Relaxed structures from a DFT study of these cases:
- the reaction AlCl3* + en(g) → AlCl3(en)* (en = ethylenediamine) at a top Al atom (originally bonded to 3 O) on bare α-Al2O3(0001)
- the reaction AlCl3(en)* + 3 H* (on O) → Al vacancy holding 3 H + AlCl3(en)(g) (en = ethylenediamine) at a top Al atom (originally bonded to 3 O) on bare α-Al2O3(0001)
- the reaction Al* + 3 HCl(g) + en(g) → Al vacancy holding 3 H + AlCl3(en)(g) (en = ethylenediamine) at a top Al atom (originally bonded to 3 O) on bare α-Al2O3(0001)
- the etch reaction 1/2 Al2O3(s) + 3 HCl(g) + en(g) → AlCl3(en)(g) + 1.5 H2O(g) (en = ethylenediamine) of bulk Al2O3 (R-3c)
- a top Al atom (originally bonded to 3 O) carrying 3 Cl (the surface has 3 H on its O atoms) on bare α-Al2O3(0001)
- a top Al atom (originally bonded to 3 O) carrying 3 Cl and 1 en (the surface has 3 H on its O atoms; en = ethylenediamine) on bare α-Al2O3(0001)

They can include metastable forms and reference structures, such as a clean host or a free molecule. Learned potentials proposed many of the starting structures, and made any amorphous part.

A slab (Al56C2Cl3H11N2O84), relaxed in r2SCAN+rVV10 with the first 35 atoms held:
158
Lattice="12.5758 0 0 -6.2879 10.891 0 0 0 27.5" pbc="T T F"
Al 0.001 0 6
Al 8.085 1.556 6
Al 3.594 3.112 6
Al -0.897 4.668 6
Al 7.187 6.224 6
Al 2.696 7.78 6
Al -1.796 9.335 6
O 11.002 0.59 6.137
O 1.299 1.069 6.137
O 3.871 1.453 6.137
O 6.511 2.146 6.137
O 9.383 2.625 6.137
O -0.621 3.009 6.137
O 2.019 3.702 6.137
O 4.892 4.181 6.137
O 7.464 4.565 6.137
O -2.472 5.258 6.137
O 0.401 5.737 6.137
O 2.972 6.121 6.137
O 5.612 6.814 6.137
O -4.091 7.293 6.137
O -1.519 7.677 6.137
O 1.121 8.369 6.137
O 3.994 8.848 6.137
O 6.565 9.233 6.137
O -3.37 9.925 6.137
O -0.498 10.404 6.137
O 2.074 10.789 6.137
Al 5.391 1.038 7.002
Al 0.899 2.594 7.002
Al 8.984 4.149 7.002
Al 4.492 5.705 7.002
Al 0.001 7.261 7.002
Al -4.491 8.817 7.002
Al 3.594 10.373 7.002
Al 2.69 0.523 7.277
Al 10.783 2.078 7.289
Al 6.294 3.638 7.284
Al 1.795 5.189 7.284
Al -2.696 6.735 7.286
Al 5.387 8.296 7.289
Al 0.904 9.848 7.283
O 4.278 0.046 8.288
O 6.797 0.564 8.283
O 9.608 0.925 8.282
O -0.209 1.617 8.28
O 2.317 2.107 8.28
O 5.093 2.481 8.265
O 7.853 3.161 8.306
O 10.371 3.674 8.277
O 0.61 4.047 8.276
O 3.375 4.741 8.264
O 5.89 5.225 8.273
O 8.684 5.605 8.295
O -1.117 6.296 8.277
O 1.395 6.797 8.276
O 4.205 7.163 8.279
O 6.975 7.841 8.281
O -3.089 8.34 8.281
O -0.289 8.734 8.297
O 2.487 9.397 8.283
O 5.016 9.892 8.305
O -4.776 10.262 8.283
Al 0.019 0.017 9.199
Al 8.118 1.537 9.196
Al 3.587 3.144 9.157
Al -0.908 4.67 9.169
Al 7.163 6.216 9.191
Al 2.697 7.777 9.185
Al -1.807 9.315 9.203
Al 5.39 1.043 9.466
Al -4.496 8.803 9.527
Al 0.891 2.6 9.612
Al 8.97 4.149 9.638
Al 4.481 5.714 9.617
Al 0.013 7.266 9.589
Al 3.615 10.358 9.597
O -0.646 3.224 10.443
O 2.216 3.581 10.434
O 4.703 4.067 10.432
O 8.401 0.102 10.482
O 11.203 0.469 10.499
O 1.117 0.964 10.461
O 3.948 1.61 10.511
O 6.603 1.992 10.534
O 9.179 2.506 10.478
O 7.451 4.793 10.495
O -2.295 5.153 10.471
O 0.209 5.651 10.47
O 2.955 6.339 10.453
O 5.789 6.701 10.463
O 8.302 7.235 10.51
O -1.492 7.909 10.482
O 1.293 8.272 10.492
O 3.822 8.749 10.498
O -3.232 9.78 10.508
O -0.684 10.398 10.545
O 6.647 9.397 10.559
Al 2.667 0.537 11.503
Al 10.805 2.077 11.455
Al 6.258 3.684 11.494
Al 1.79 5.171 11.47
Al -2.692 6.713 11.464
Al 5.372 8.255 11.533
Al 0.946 9.854 11.524
Al 3.583 3.146 11.733
Al -0.92 4.663 11.748
Al 0.014 0.054 11.824
Al 8.139 1.59 11.813
Al 7.117 6.182 11.799
Al 2.709 7.746 11.772
Al -1.809 9.315 11.832
Al 5.422 1.025 12.012
Al -4.53 8.815 12.277
O 4.119 0.011 12.583
O 6.968 0.472 12.586
O 2.469 2.029 12.586
O 5.112 2.656 12.569
O 7.66 3.119 12.624
O 10.49 3.555 12.572
O 0.602 4.232 12.568
O 3.19 4.644 12.575
O 8.69 5.75 12.596
O -1.312 6.187 12.631
O 1.572 6.656 12.629
O 4.206 7.32 12.642
O 6.781 7.723 12.629
O -2.957 8.199 12.608
O -0.269 8.909 12.648
O 2.315 9.285 12.649
O 5.184 9.789 12.639
O -4.747 10.48 12.63
O 9.65 1.138 12.655
O -0.349 1.6 12.654
H 8.369 3.78 12.699
O 5.97 5.116 12.655
Al 0.001 7.243 12.762
Al 3.608 10.36 12.781
Al 0.955 2.647 13.116
Al 4.42 5.694 13.159
H 10.609 3.288 13.484
H 8.844 6.074 13.486
H 3.606 0.94 14.165
H 5.673 2.907 14.165
H -1.003 10.581 14.815
H 6.989 1.229 14.95
N 3.753 1.096 15.18
N 5.647 2.84 15.208
Cl 1.429 3.024 15.344
Cl 4.02 5.332 15.391
C 5.048 0.456 15.554
H 2.985 0.604 15.626
C 6.175 1.515 15.616
H 6.236 3.585 15.563
Al 3.76 2.996 15.72
H -1.362 10.881 16.529
H 6.546 1.604 16.635
Cl 3.79 2.886 17.844

A molecule (AlC2Cl3H8N2), relaxed in r2SCAN+rVV10:
16
AlC2Cl3H8N2
Al 1.634 -0.095 0.223
Cl 1.742 1.351 1.833
Cl 2.697 -1.807 1.096
Cl 2.627 0.064 -1.689
N -0.072 -1.211 0.446
C -1.301 -0.664 -0.168
C -1.199 0.849 -0.098
N 0.122 1.199 -0.632
H -0.16 -1.283 1.458
H 0.142 -2.153 0.133
H -1.323 -0.99 -1.209
H -2.205 -1.03 0.322
H -2.024 1.321 -0.635
H -1.23 1.182 0.942
H 0.393 2.142 -0.378
H 0.156 1.127 -1.644
